Within HSE06, a lattice vacancy in Ge (at the measured lattice, charge -1, spin 1/2, about Cs symmetry, nucleus: Ge with 4 Ge at 2.46 to 2.53 Å, 5.75 Å from the atom with the most spin) (remark: probably depends on the cell's size; sensitive to the k-mesh; the isotropic part lacks core polarization) is found to have a ⁷³Ge isotropic HF parameter a of -17.0 MHz and a b(⁷³Ge) (hyperfine tensor with A∥ = a + 2b) of -1.99 MHz.
Fe at an interstitial site in zinc-blende SiGe (an ordered alloy, charge 0, spin 1, about Td symmetry, nucleus: Ge with 4 Si at 2.40 Å, 4.8 Å from the atom with the most spin, mean of 4 alike) was studied in DD-PBE0 on HSE06 geometries (remark: the isotropic part lacks core polarization), where its ⁷³Ge isotropic HF parameter a equals 3.60 MHz and its b(⁷³Ge) (hyperfine tensor with A∥ = a + 2b) equals -0.09 MHz.
N on O's site in α-quartz GeO2 [P3121] (charge +1, spin 1, about C1 symmetry, nucleus: Ge with 3 O at 1.71 to 1.73 Å and 1 N at 1.93 Å, 1.93 Å from the atom with the most spin) was studied in PBEsol on HSE06 geometries (remark: a lower, rearranged state exists; the isotropic part lacks core polarization), where its ⁷³Ge isotropic HF parameter a equals 9.19 MHz and its b(⁷³Ge) (hyperfine tensor with A∥ = a + 2b) equals 0.28 MHz.
A pair made of a Ge-on-Si substitution and a N-on-O substitution in quartz (SiO2) [P3221] (charge 0, spin 1/2, about C1 symmetry, nucleus: Ge with 3 O at 1.73 Å and 1 N at 1.80 Å, part of the defect, 1.8 Å from the atom with the most spin) was studied in PBEsol on HSE06 geometries (remark: the isotropic part lacks core polarization), where its ⁷³Ge isotropic HF parameter a equals 21.8 MHz and its b(⁷³Ge) (hyperfine tensor with A∥ = a + 2b) equals -0.60 MHz.